DFT results

At the PBEsol level, Mg₃ZnO₄ (Pm3̄m) shows a mean electronic dielectric constant ε∞ of 3.833.
Measurements on BeO (P63mc) find an electronic permittivity of 2.95 (square of refractive index) and a refractive index of 1.679 (long-wavelength limit, n infinity). Measurements on BeO (bromellite, P63mc) find a size of the birefringence of 0.015 (at 589 nm). At the LDA level, BeO (F4̄3m) shows a mean electronic dielectric constant ε∞ of 3.107, a static refractive index n(0) averaged over directions of 1.763 and an extraordinary minus ordinary refractive index of 0.000.
According to PBE, InBN₂ (R3m) (remark: doubtful) has a mean electronic dielectric constant ε∞ of 8.314.
At the PBEsol level, K4ZnP2 (R-3m) (+4.5% biaxial strain in the (0001) plane, other dimensions held) (remark: doubtful) shows a mean electronic dielectric constant ε∞ of 4.815.